Calculated properties

| formula | case | functional | remark | Wcl inside CoSi₂ (interfacial CoSi₂ layer stays attached) [J/m²] |
|---|---|---|---|---|
| coincidence interface of Si-terminated CoSi2(111) with two sheets of graphene | cell matching 3:7, misorientation 10.9°, strain on graphene 0.1%/0.1% | DFT (r2SCAN) | not checked against measurements; an idealized interface | 3.23 |